Simulation summary

amorphous Al2O3 surface with OH at an areal density of 7.2 nm⁻², surface O atom (bonded to 3 Al; accepting an H bond from O; 2.9 Å below the adsorbate-free surface's top heavy atom) beside intact adsorbed AlCl3, θ = 0.90 nm⁻²
functional: r2SCAN on r2SCAN+rVV10 geometries
remark: one small patch, and a learned potential made the glass; the surface is metastable, as it has a lower form; a bond of the surface opens
Bader charge of O (ground state): -1.64 e
Bader charge of O (with the core hole, counting its charge): -0.94 e

α-cristobalite SiO2(101) with 4.9 single silanols per nm², surface O atom (bonded to Si, and to Si of the adsorbate; level with the adsorbate-free surface's top heavy atom) beside the adsorbed product of the step O-H* + SiH(NMe2)3 → O-Si(NMe2)3* + H2, coverage 0.61 per nm²
functional: r2SCAN on r2SCAN+rVV10 geometries
remark: the product may have lower forms
Bader charge of O (ground state): -1.63 e
Bader charge of O (with the core hole, counting its charge): -0.91 e